First-principles data

BeCo2Fe in P4/mmm; r²SCAN; magnetic moment: 0.0 Bohr magnetons per atom
CuSe in C2/c; HSE; magnetic moment: 0.0 Bohr magnetons per atom
CsF6KZr in F-43m; r2SCAN0; calculated minimum direct energy gap: 10.64 eV; mass density: 3.20 g/cm3
CGe3Ta3W2 in P6_3/mcm; r²SCAN; mass density: 14.42 g/cm3; energy relative to the most stable decomposition products: 86 meV atom⁻¹; cohesive energy Ec: 6.79 eV atom⁻¹; total density of states (TDOS) at EF: 0.46 per eV per atom